We ran r2SCAN+rVV10 on Rb2BrF3 (No. 12) and found that its pressure derivative of the average refractive index (dn/dP) is 26.21 10⁻³ per GPa, its maximum stress-optic coefficient is 30.8 per TPa and its maximum acousto-optic figure of merit M2 for longitudinal waves is 34.75 10⁻¹⁵ s³/kg. We ran r2SCAN+rVV10 on TiSi2O6 (No. 96) and found that its pressure derivative of the average refractive index (dn/dP) is 56.85 10⁻³ per GPa, its maximum stress-optic coefficient is 13.6 per TPa, its maximum acousto-optic figure of merit M2 for longitudinal waves is 15.2 10⁻¹⁵ s³/kg and its highest value of the Brillouin figure n⁷p²/(ρv) is 298 10⁻⁹ m² s/kg. When Na2MgO2 (Pnma) is calculated with r²SCAN, the pressure derivative of the average refractive index (dn/dP) is -2.24 10⁻³ per GPa, the maximum stress-optic coefficient is 2.67 per TPa, the maximum acousto-optic figure of merit M2 for longitudinal waves is 0.77 10⁻¹⁵ s³/kg and the highest value of the Brillouin figure n⁷p²/(ρv) is 15.7 10⁻⁹ m² s/kg. When Na2HgO2 (No. 139) is calculated with r²SCAN, the pressure derivative of the average refractive index (dn/dP) is 10.84 10⁻³ per GPa, the maximum stress-optic coefficient is 11.96 per TPa and the maximum acousto-optic figure of merit M2 for longitudinal waves is 14.1 10⁻¹⁵ s³/kg. When Li3Be2I7 (No. 5) is calculated with r²SCAN, the pressure derivative of the average refractive index (dn/dP) is 56.84 10⁻³ per GPa, the maximum stress-optic coefficient is 14.36 per TPa, the maximum acousto-optic figure of merit M2 for longitudinal waves is 60.52 10⁻¹⁵ s³/kg and the highest value of the Brillouin figure n⁷p²/(ρv) is 521.2 10⁻⁹ m² s/kg. When K2SiP2 (No. 72) is calculated with r2SCAN+rVV10, the pressure derivative of the average refractive index (dn/dP) is 11.93 10⁻³ per GPa, the maximum stress-optic coefficient is 28.49 per TPa, the maximum acousto-optic figure of merit M2 for longitudinal waves is 18 10⁻¹⁵ s³/kg and the highest value of the Brillouin figure n⁷p²/(ρv) is 976.1 10⁻⁹ m² s/kg. We ran r2SCAN+rVV10 on KCl3 (Pnnm) and found that its pressure derivative of the average refractive index (dn/dP) is 58.67 10⁻³ per GPa, its maximum stress-optic coefficient is 124.6 per TPa, its maximum acousto-optic figure of merit M2 for longitudinal waves is 144.77 10⁻¹⁵ s³/kg and its highest value of the Brillouin figure n⁷p²/(ρv) is 1703.4 10⁻⁹ m² s/kg. When vanadium dioxyfluoride (No. 9) is calculated with r²SCAN, the pressure derivative of the average refractive index (dn/dP) is 60.52 10⁻³ per GPa, the maximum stress-optic coefficient is 80.2 per TPa and the maximum acousto-optic figure of merit M2 for longitudinal waves is 184.25 10⁻¹⁵ s³/kg. When Tl2MgBr2Cl2 (No. 139) is calculated with r2SCAN+rVV10, the pressure derivative of the average refractive index (dn/dP) is 29.13 10⁻³ per GPa, the maximum acousto-optic figure of merit M2 for longitudinal waves is 64.1 10⁻¹⁵ s³/kg and the highest value of the Brillouin figure n⁷p²/(ρv) is 1014.2 10⁻⁹ m² s/kg. We ran r2SCAN+rVV10 on KCaSb (No. 129) and found that its pressure derivative of the average refractive index (dn/dP) is -0.11 10⁻³ per GPa, its maximum stress-optic coefficient is 27.76 per TPa, its maximum acousto-optic figure of merit M2 for longitudinal waves is 7.90 10⁻¹⁵ s³/kg and its highest value of the Brillouin figure n⁷p²/(ρv) is 79.0 10⁻⁹ m² s/kg. We ran r2SCAN+rVV10 on dipotassium tungstate (No. 12) and found that its pressure derivative of the average refractive index (dn/dP) is 14.20 10⁻³ per GPa, its maximum acousto-optic figure of merit M2 for longitudinal waves is 9.40 10⁻¹⁵ s³/kg and its highest value of the Brillouin figure n⁷p²/(ρv) is 144.2 10⁻⁹ m² s/kg. We ran r²SCAN on LiSbO3 (Pnma) and found that its pressure derivative of the average refractive index (dn/dP) is -3.29 10⁻³ per GPa, its maximum stress-optic coefficient is 4.64 per TPa, its maximum acousto-optic figure of merit M2 for longitudinal waves is 1.51 10⁻¹⁵ s³/kg and its highest value of the Brillouin figure n⁷p²/(ρv) is 30.5 10⁻⁹ m² s/kg. When Li2PtH4 (No. 139) is calculated with r²SCAN, the pressure derivative of the average refractive index (dn/dP) is 22.90 10⁻³ per GPa, the maximum stress-optic coefficient is 36.81 per TPa, the maximum acousto-optic figure of merit M2 for longitudinal waves is 28.78 10⁻¹⁵ s³/kg and the highest value of the Brillouin figure n⁷p²/(ρv) is 510.7 10⁻⁹ m² s/kg. We ran r²SCAN on corundum-type rhodium(III) oxide and found that its pressure derivative of the average refractive index (dn/dP) is -6.88 10⁻³ per GPa, its maximum stress-optic coefficient is 28.48 per TPa, its maximum acousto-optic figure of merit M2 for longitudinal waves is 44.42 10⁻¹⁵ s³/kg and its highest value of the Brillouin figure n⁷p²/(ρv) is 1029.2 10⁻⁹ m² s/kg. We ran r2SCAN+rVV10 on Ba2AsBr (No. 166) and found that its pressure derivative of the average refractive index (dn/dP) is 36.07 10⁻³ per GPa, its maximum stress-optic coefficient is 14.68 per TPa, its maximum acousto-optic figure of merit M2 for longitudinal waves is 81.4 10⁻¹⁵ s³/kg and its highest value of the Brillouin figure n⁷p²/(ρv) is 1079.7 10⁻⁹ m² s/kg. When tetragonal BiOI (P4/nmm) is calculated with r2SCAN+rVV10, the pressure derivative of the average refractive index (dn/dP) is 57.73 10⁻³ per GPa, the maximum stress-optic coefficient is 39.82 per TPa, the maximum acousto-optic figure of merit M2 for longitudinal waves is 513 10⁻¹⁵ s³/kg and the highest value of the Brillouin figure n⁷p²/(ρv) is 1668.3 10⁻⁹ m² s/kg. When CsSbSe2 (No. 14) is calculated with r2SCAN+rVV10, the pressure derivative of the average refractive index (dn/dP) is 71.24 10⁻³ per GPa, the maximum stress-optic coefficient is 61.41 per TPa, the maximum acousto-optic figure of merit M2 for longitudinal waves is 282.49 10⁻¹⁵ s³/kg and the highest value of the Brillouin figure n⁷p²/(ρv) is 3062 10⁻⁹ m² s/kg. When Cs2CaH4 (No. 139) is calculated with r2SCAN+rVV10, the pressure derivative of the average refractive index (dn/dP) is 26.52 10⁻³ per GPa, the maximum stress-optic coefficient is 6.5 per TPa, the maximum acousto-optic figure of merit M2 for longitudinal waves is 15.06 10⁻¹⁵ s³/kg and the highest value of the Brillouin figure n⁷p²/(ρv) is 221.5 10⁻⁹ m² s/kg. We ran r2SCAN+rVV10 on Tl2TeO3 (P21/c) and found that its pressure derivative of the average refractive index (dn/dP) is 60.35 10⁻³ per GPa, its maximum stress-optic coefficient is 45.39 per TPa, its maximum acousto-optic figure of merit M2 for longitudinal waves is 292.56 10⁻¹⁵ s³/kg and its highest value of the Brillouin figure n⁷p²/(ρv) is 2333 10⁻⁹ m² s/kg. We ran r2SCAN+rVV10 on Zn4SBr6 (No. 216) and found that its pressure derivative of the average refractive index (dn/dP) is 18.59 10⁻³ per GPa, its maximum stress-optic coefficient is 23 per TPa, its maximum acousto-optic figure of merit M2 for longitudinal waves is 13.8 10⁻¹⁵ s³/kg and its highest value of the Brillouin figure n⁷p²/(ρv) is 251.3 10⁻⁹ m² s/kg. When rutile-type zirconium dioxide is calculated with r2SCAN+rVV10, the pressure derivative of the average refractive index (dn/dP) is -0.08 10⁻³ per GPa, the maximum stress-optic coefficient is 14.5 per TPa, the maximum acousto-optic figure of merit M2 for longitudinal waves is 0.99 10⁻¹⁵ s³/kg and the highest value of the Brillouin figure n⁷p²/(ρv) is 102.9 10⁻⁹ m² s/kg. We ran PBEsol on lanthanum fluoride (No. 194) and found that its pressure derivative of the average refractive index (dn/dP) is 1.91 10⁻³ per GPa, its maximum stress-optic coefficient is 10.96 per TPa, its maximum acousto-optic figure of merit M2 for longitudinal waves is 1.37 10⁻¹⁵ s³/kg and its highest value of the Brillouin figure n⁷p²/(ρv) is 15.3 10⁻⁹ m² s/kg. When ordered Na0.5Li0.5MgAs (No. 129) is calculated with r2SCAN+rVV10, the pressure derivative of the average refractive index (dn/dP) is -6.00 10⁻³ per GPa, the maximum stress-optic coefficient is 16.33 per TPa, the maximum acousto-optic figure of merit M2 for longitudinal waves is 9.49 10⁻¹⁵ s³/kg and the highest value of the Brillouin figure n⁷p²/(ρv) is 21.6 10⁻⁹ m² s/kg. We ran r2SCAN+rVV10 on Na2LiAuTe2 (Ibam) and found that its pressure derivative of the average refractive index (dn/dP) is 28.72 10⁻³ per GPa, its maximum stress-optic coefficient is 64.8 per TPa, its maximum acousto-optic figure of merit M2 for longitudinal waves is 86.38 10⁻¹⁵ s³/kg and its highest value of the Brillouin figure n⁷p²/(ρv) is 1285.9 10⁻⁹ m² s/kg. We ran r2SCAN+rVV10 on CaAl2Te4 (No. 97) and found that its pressure derivative of the average refractive index (dn/dP) is 45.52 10⁻³ per GPa, its maximum stress-optic coefficient is 34.93 per TPa, its maximum acousto-optic figure of merit M2 for longitudinal waves is 105 10⁻¹⁵ s³/kg and its highest value of the Brillouin figure n⁷p²/(ρv) is 2475.8 10⁻⁹ m² s/kg. We ran r2SCAN+rVV10 on Cs2PtSe2 (Immm) and found that its pressure derivative of the average refractive index (dn/dP) is 23.27 10⁻³ per GPa, its maximum stress-optic coefficient is 33.1 per TPa, its maximum acousto-optic figure of merit M2 for longitudinal waves is 47.89 10⁻¹⁵ s³/kg and its highest value of the Brillouin figure n⁷p²/(ρv) is 812.3 10⁻⁹ m² s/kg. When LiAuI2 (No. 15) is calculated with r2SCAN+rVV10, the pressure derivative of the average refractive index (dn/dP) is 119.19 10⁻³ per GPa, the maximum acousto-optic figure of merit M2 for longitudinal waves is 540.8 10⁻¹⁵ s³/kg and the highest value of the Brillouin figure n⁷p²/(ρv) is 2689.6 10⁻⁹ m² s/kg. We ran r2SCAN+rVV10 on cesium silver antimony bromide (No. 164) and found that its pressure derivative of the average refractive index (dn/dP) is 58.83 10⁻³ per GPa, its maximum stress-optic coefficient is 19.24 per TPa, its maximum acousto-optic figure of merit M2 for longitudinal waves is 133 10⁻¹⁵ s³/kg and its highest value of the Brillouin figure n⁷p²/(ρv) is 1008.2 10⁻⁹ m² s/kg. When Na2BeI4 (No. 62) is calculated with r²SCAN, the pressure derivative of the average refractive index (dn/dP) is 46.96 10⁻³ per GPa, the maximum stress-optic coefficient is 14.44 per TPa, the maximum acousto-optic figure of merit M2 for longitudinal waves is 60.33 10⁻¹⁵ s³/kg and the highest value of the Brillouin figure n⁷p²/(ρv) is 335.1 10⁻⁹ m² s/kg. When NaAsS2 (No. 14) is calculated with r2SCAN+rVV10, the pressure derivative of the average refractive index (dn/dP) is 83.90 10⁻³ per GPa, the maximum stress-optic coefficient is 106.25 per TPa, the maximum acousto-optic figure of merit M2 for longitudinal waves is 256.3 10⁻¹⁵ s³/kg and the highest value of the Brillouin figure n⁷p²/(ρv) is 7564.4 10⁻⁹ m² s/kg. We ran r2SCAN+rVV10 on TlZnMoO4(OH) (Pnma) and found that its pressure derivative of the average refractive index (dn/dP) is 20.20 10⁻³ per GPa, its maximum stress-optic coefficient is 10.35 per TPa, its maximum acousto-optic figure of merit M2 for longitudinal waves is 34.53 10⁻¹⁵ s³/kg and its highest value of the Brillouin figure n⁷p²/(ρv) is 811 10⁻⁹ m² s/kg. We ran r2SCAN+rVV10 on Cs2TeSeS (Cc) and found that its pressure derivative of the average refractive index (dn/dP) is 129.96 10⁻³ per GPa, its maximum stress-optic coefficient is 164.49 per TPa, its maximum acousto-optic figure of merit M2 for longitudinal waves is 1460.3 10⁻¹⁵ s³/kg and its highest value of the Brillouin figure n⁷p²/(ρv) is 9594 10⁻⁹ m² s/kg.